Within HISS, the (100) surface of SrRh₂Sn₂ in I4/mmm (thickness t = 8.8 Å) is found to have a work function of 3.87 eV. MgYLuNi9 in R3m was studied in optB88-vdW (remark: doubtful: it includes the strain energy of another functional's geometry), where its formation energy equals -0.41 eV per atom.